First-principles data

r2SCAN+rVV10 gives orthorhombic mercury zinc telluride HgZn3Te4 [Pmn21] a root-mean-square displacement of tellurium atoms along a at 298 K of 0.115 angstrom, an rms displacement of Te along the b axis at 298 K of 0.115 angstrom and a Te c-axis RMS displacement at 298 K of 0.111 angstrom.
r2SCAN predicts that orthorhombic Zn2GaO2N [Cmc21] has a root-mean-square displacement of oxygen atoms along a at 298 K of 0.074 angstrom, an rms displacement of O along the b axis at 298 K of 0.075 angstrom, an O c-axis RMS displacement at 298 K of 0.077 angstrom, a root-mean-square displacement of nitrogen atoms along a at 298 K of 0.078 angstrom, an rms displacement of N along the b axis at 298 K of 0.072 angstrom and a N c-axis RMS displacement at 298 K of 0.069 angstrom.
r2SCAN+rVV10 gives trigonal cesium lithium ruthenium chloride Cs2LiRuCl6 [P-3m1] a Cl c-axis RMS displacement at 298 K of 0.140 angstrom and a root mean square atomic displacement (Cl, ⊥ c, 298 K) of 0.140 angstrom.
r2SCAN predicts that orthorhombic TbCuB5O10 [Ibam] has a root-mean-square displacement of boron atoms along a at 298 K of 0.085 angstrom, an rms displacement of B along the b axis at 298 K of 0.070 angstrom, a B c-axis RMS displacement at 298 K of 0.063 angstrom, a root-mean-square displacement of oxygen atoms along a at 298 K of 0.109 angstrom, an rms displacement of O along the b axis at 298 K of 0.081 angstrom and an O c-axis RMS displacement at 298 K of 0.071 angstrom.
r2SCAN gives tetragonal scandium hafnium tantalum oxide ScHfTaO6 [P42nm] a Sc c-axis RMS displacement at 298 K of 0.058 angstrom, a root mean square atomic displacement (Sc, ⊥ c, 298 K) of 0.070 angstrom, a Hf c-axis RMS displacement at 298 K of 0.054 angstrom, a root mean square atomic displacement (Hf, ⊥ c, 298 K) of 0.065 angstrom, a Ta c-axis RMS displacement at 298 K of 0.052 angstrom and a root mean square atomic displacement (Ta, ⊥ c, 298 K) of 0.059 angstrom.
r2SCAN+rVV10 gives rhombohedral CrGeSe3 [R-3] a Cr c-axis RMS displacement at 298 K of 0.111 angstrom, a root mean square atomic displacement (Cr, ⊥ c, 298 K) of 0.080 angstrom, a Ge c-axis RMS displacement at 298 K of 0.119 angstrom, a root mean square atomic displacement (Ge, ⊥ c, 298 K) of 0.085 angstrom, a Se c-axis RMS displacement at 298 K of 0.112 angstrom and a root mean square atomic displacement (Se, ⊥ c, 298 K) of 0.088 angstrom.
r2SCAN+U gives monoclinic silver manganese oxide AgMn3O8 [C2/m] a root-mean-square displacement of oxygen atoms along a at 298 K of 0.102 angstrom, an rms displacement of O along the b axis at 298 K of 0.113 angstrom and an O c-axis RMS displacement at 298 K of 0.100 angstrom.
r2SCAN predicts that Ba2ZnGe2OS6 [P-421m] has an O c-axis RMS displacement at 298 K of 0.107 angstrom, a root mean square atomic displacement (O, ⊥ c, 298 K) of 0.119 angstrom, a S c-axis RMS displacement at 298 K of 0.103 angstrom and a root mean square atomic displacement (S, ⊥ c, 298 K) of 0.115 angstrom.
r2SCAN+rVV10 gives orthorhombic BaCaMgSbP [Cmc21] a root-mean-square displacement of barium atoms along a at 298 K of 0.098 angstrom, an rms displacement of Ba along the b axis at 298 K of 0.109 angstrom, a Ba c-axis RMS displacement at 298 K of 0.132 angstrom, a root-mean-square displacement of calcium atoms along a at 298 K of 0.100 angstrom, an rms displacement of Ca along the b axis at 298 K of 0.121 angstrom and a Ca c-axis RMS displacement at 298 K of 0.100 angstrom.
r2SCAN predicts that Sr2TmSbO6 [P21/c] has a root-mean-square displacement of antimony atoms along a at 298 K of 0.051 angstrom, an rms displacement of Sb along the b axis at 298 K of 0.051 angstrom, a Sb c-axis RMS displacement at 298 K of 0.050 angstrom, a root-mean-square displacement of oxygen atoms along a at 298 K of 0.086 angstrom, an rms displacement of O along the b axis at 298 K of 0.090 angstrom and an O c-axis RMS displacement at 298 K of 0.087 angstrom.
r2SCAN+U predicts that orthorhombic magnesium vanadium oxide MgVO3 [Cmcm] has a root-mean-square displacement of oxygen atoms along a at 298 K of 0.104 angstrom, an rms displacement of O along the b axis at 298 K of 0.101 angstrom and an O c-axis RMS displacement at 298 K of 0.104 angstrom.
r2SCAN+rVV10 predicts that triclinic C4H14F2N2O10P2U2 [P-1] has a root-mean-square displacement of fluorine atoms along a at 298 K of 0.186 angstrom, an rms displacement of F along the b axis at 298 K of 0.109 angstrom and a F c-axis RMS displacement at 298 K of 0.157 angstrom.
r2SCAN+rVV10 predicts that hexagonal K4Na2SbAs [P-6m2] has an As c-axis RMS displacement at 298 K of 0.136 angstrom and a root mean square atomic displacement (As, ⊥ c, 298 K) of 0.131 angstrom.
r2SCAN+U gives orthorhombic magnesium zinc manganese oxide Mg14ZnMnO16 [Pmmm] a root-mean-square displacement of manganese atoms along a at 298 K of 0.059 angstrom, an rms displacement of Mn along the b axis at 298 K of 0.062 angstrom, a Mn c-axis RMS displacement at 298 K of 0.064 angstrom, a root-mean-square displacement of oxygen atoms along a at 298 K of 0.064 angstrom, an rms displacement of O along the b axis at 298 K of 0.064 angstrom and an O c-axis RMS displacement at 298 K of 0.064 angstrom.
r2SCAN+rVV10 predicts that tetragonal Ag2CdSiTe4 [I-42m] has an Ag c-axis RMS displacement at 298 K of 0.193 angstrom, a root mean square atomic displacement (Ag, ⊥ c, 298 K) of 0.192 angstrom, a Cd c-axis RMS displacement at 298 K of 0.172 angstrom, a root mean square atomic displacement (Cd, ⊥ c, 298 K) of 0.155 angstrom, a Si c-axis RMS displacement at 298 K of 0.114 angstrom and a root mean square atomic displacement (Si, ⊥ c, 298 K) of 0.115 angstrom.
r2SCAN gives SnW2O8 [P2/c] a root-mean-square displacement of tin atoms along a at 298 K of 0.074 angstrom, an rms displacement of Sn along the b axis at 298 K of 0.065 angstrom, a Sn c-axis RMS displacement at 298 K of 0.065 angstrom, a root-mean-square displacement of tungsten atoms along a at 298 K of 0.066 angstrom, an rms displacement of W along the b axis at 298 K of 0.061 angstrom and a W c-axis RMS displacement at 298 K of 0.066 angstrom.
r2SCAN+rVV10 predicts that Zn(NH3)CO3 [Pna21] has a root-mean-square displacement of oxygen atoms along a at 298 K of 0.130 angstrom, an rms displacement of O along the b axis at 298 K of 0.154 angstrom, an O c-axis RMS displacement at 298 K of 0.184 angstrom, a root-mean-square displacement of nitrogen atoms along a at 298 K of 0.167 angstrom, an rms displacement of N along the b axis at 298 K of 0.163 angstrom and a N c-axis RMS displacement at 298 K of 0.160 angstrom.
r2SCAN+rVV10 predicts that orthorhombic calcium indium arsenide Ca3In2As4 [Pnnm] has a root-mean-square displacement of calcium atoms along a at 298 K of 0.132 angstrom, an rms displacement of Ca along the b axis at 298 K of 0.100 angstrom, a Ca c-axis RMS displacement at 298 K of 0.097 angstrom, a root-mean-square displacement of indium atoms along a at 298 K of 0.101 angstrom, an rms displacement of In along the b axis at 298 K of 0.092 angstrom and an In c-axis RMS displacement at 298 K of 0.096 angstrom.
r2SCAN gives rhombohedral CsBe2(BO3)F2 [R32] an O c-axis RMS displacement at 298 K of 0.161 angstrom, a root mean square atomic displacement (O, ⊥ c, 298 K) of 0.065 angstrom, a F c-axis RMS displacement at 298 K of 0.122 angstrom and a root mean square atomic displacement (F, ⊥ c, 298 K) of 0.159 angstrom.
r2SCAN+rVV10 predicts that NaGaCl4 [P212121] has a root-mean-square displacement of sodium atoms along a at 298 K of 0.199 angstrom, an rms displacement of Na along the b axis at 298 K of 0.201 angstrom, a Na c-axis RMS displacement at 298 K of 0.227 angstrom, a root-mean-square displacement of gallium atoms along a at 298 K of 0.136 angstrom, an rms displacement of Ga along the b axis at 298 K of 0.149 angstrom and a Ga c-axis RMS displacement at 298 K of 0.149 angstrom.
r2SCAN predicts that double perovskite LiLa2TaO6 has a root-mean-square displacement of lithium atoms along a at 298 K of 0.139 angstrom, an rms displacement of Li along the b axis at 298 K of 0.140 angstrom, a Li c-axis RMS displacement at 298 K of 0.126 angstrom, a root-mean-square displacement of lanthanum atoms along a at 298 K of 0.082 angstrom, an rms displacement of La along the b axis at 298 K of 0.082 angstrom and a La c-axis RMS displacement at 298 K of 0.079 angstrom.
r2SCAN gives beta-GaAlO3 a root-mean-square displacement of oxygen atoms along a at 298 K of 0.068 angstrom, an rms displacement of O along the b axis at 298 K of 0.064 angstrom and an O c-axis RMS displacement at 298 K of 0.070 angstrom.
r2SCAN+U predicts that perovskite YTiO3 has a root-mean-square displacement of oxygen atoms along a at 298 K of 0.077 angstrom, an rms displacement of O along the b axis at 298 K of 0.081 angstrom and an O c-axis RMS displacement at 298 K of 0.077 angstrom.
r2SCAN+U gives monoclinic lithium chromium chloride Li2CrCl4 [C2/m] a root-mean-square displacement of chlorine atoms along a at 298 K of 0.137 angstrom, an rms displacement of Cl along the b axis at 298 K of 0.119 angstrom and a Cl c-axis RMS displacement at 298 K of 0.137 angstrom.
r2SCAN predicts that monoclinic yttrium zirconium oxide YZrO3 [C2] has a root-mean-square displacement of oxygen atoms along a at 298 K of 0.074 angstrom, an rms displacement of O along the b axis at 298 K of 0.074 angstrom and an O c-axis RMS displacement at 298 K of 0.075 angstrom.
r2SCAN predicts that Hg3AsS4Br [P63mc] has a Hg c-axis RMS displacement at 298 K of 0.236 angstrom, a root mean square atomic displacement (Hg, ⊥ c, 298 K) of 0.147 angstrom, an As c-axis RMS displacement at 298 K of 0.146 angstrom, a root mean square atomic displacement (As, ⊥ c, 298 K) of 0.121 angstrom, a S c-axis RMS displacement at 298 K of 0.164 angstrom and a root mean square atomic displacement (S, ⊥ c, 298 K) of 0.126 angstrom.
r2SCAN gives orthorhombic ZnGaON [Pmc21] a root-mean-square displacement of oxygen atoms along a at 298 K of 0.071 angstrom, an rms displacement of O along the b axis at 298 K of 0.071 angstrom, an O c-axis RMS displacement at 298 K of 0.075 angstrom, a root-mean-square displacement of nitrogen atoms along a at 298 K of 0.072 angstrom, an rms displacement of N along the b axis at 298 K of 0.072 angstrom and a N c-axis RMS displacement at 298 K of 0.071 angstrom.
r2SCAN+U+rVV10 gives triclinic vanadium bromide VBr3 [P-1] a root-mean-square displacement of vanadium atoms along a at 298 K of 0.107 angstrom, an rms displacement of V along the b axis at 298 K of 0.107 angstrom, a V c-axis RMS displacement at 298 K of 0.127 angstrom, a root-mean-square displacement of bromine atoms along a at 298 K of 0.127 angstrom, an rms displacement of Br along the b axis at 298 K of 0.127 angstrom and a Br c-axis RMS displacement at 298 K of 0.136 angstrom.
r2SCAN+rVV10 gives pyrophyllite dehydroxylate (Al2Si4O11) a root-mean-square displacement of oxygen atoms along a at 298 K of 0.099 angstrom, an rms displacement of O along the b axis at 298 K of 0.097 angstrom and an O c-axis RMS displacement at 298 K of 0.102 angstrom.
r2SCAN gives tetragonal Sr2Mn3Sb2O2 [I4/mmm] a Sr c-axis RMS displacement at 298 K of 0.095 angstrom, a root mean square atomic displacement (Sr, ⊥ c, 298 K) of 0.096 angstrom, a Mn c-axis RMS displacement at 298 K of 0.111 angstrom, a root mean square atomic displacement (Mn, ⊥ c, 298 K) of 0.090 angstrom, a Sb c-axis RMS displacement at 298 K of 0.090 angstrom and a root mean square atomic displacement (Sb, ⊥ c, 298 K) of 0.091 angstrom.
r2SCAN gives melilite-type Y2Be2GeO7 an O c-axis RMS displacement at 298 K of 0.070 angstrom and a root mean square atomic displacement (O, ⊥ c, 298 K) of 0.077 angstrom.
r2SCAN predicts that monoclinic AgGeSbO5 [C2/c] has a root-mean-square displacement of antimony atoms along a at 298 K of 0.064 angstrom, an rms displacement of Sb along the b axis at 298 K of 0.062 angstrom, a Sb c-axis RMS displacement at 298 K of 0.058 angstrom, a root-mean-square displacement of oxygen atoms along a at 298 K of 0.089 angstrom, an rms displacement of O along the b axis at 298 K of 0.088 angstrom and an O c-axis RMS displacement at 298 K of 0.094 angstrom.